DFT results

β-Ga2O3 (space group C2/m), Sn on Ga's site next to a vacancy of Ga, charge -1, spin 1/2, on the Ga site with 4 O at a mean 1.84 Å and the Ga site with 4 O at a mean 1.84 Å, about Cs symmetry, nucleus: O with 3 Ga at 1.86 to 2.04 Å, 2.73 Å from the atom with the most spin, mean of 2 alike
functional: DFT-HSE06
remark: this charge is never the stable one
¹⁷O hyperfine coupling (Axx + Ayy + Azz)/3: -3.40 MHz
anisotropic ¹⁷O hyperfine coupling constant b (A∥ = a + 2b): -5.09 MHz
eQV_zz/h at the ¹⁷O nucleus: -2.51 MHz
EFG asymmetry parameter η: 0.44
integrated spin magnetization in the atom's Voronoi volume: 0.026 electrons
s-projected spin magnetization within the atom's PAW sphere: 0.001 electrons